an As dangling bond (backed by three Ga) with added OH near the interface of HfO2 on GaAs(110), 1.1 Å into the GaAs from interface 2, the lower (110) face of GaAs against HfO2; TASK (remark: one site in one model; shallow levels aren't counted; a lower structure may be missing; the passivant doesn't stay bonded at the defect; the defect moves or rebonds away from this site; its depth differs with its charge); most stable defect charge state with the Fermi energy at the valence-band maximum of GaAs -1 e; favored charge state under n-type-limit conditions, EF = EC of GaAs -2 e